Simulation summary

Ag3Sn2Sb (space group #123) by PET-OMat-S (machine-learned potential) → bulk modulus 59 GPa
Co5CuAl6 (space group #65) by SevenNet-0 (machine-learned potential) → bulk modulus 170 GPa
InAlPSb (space group #17) by PET-MAD-S 1.6 (machine-learned potential) → bulk modulus 58 GPa
Mg5RhCu (space group #123) by PET-OMAD-S (machine-learned potential) → bulk modulus 58 GPa
Au3Li7 (space group #12) by r2SCAN meta-GGA → bulk modulus 39 GPa
TaRh2Al (space group #123) by DFT (PBEsol) → bulk modulus 238 GPa
cubic silver tantalate by BLYP → bulk modulus 196 GPa
Hf2NiAl3 (space group #166) by MACE-MPA-0 (machine-learned potential) → bulk modulus 129 GPa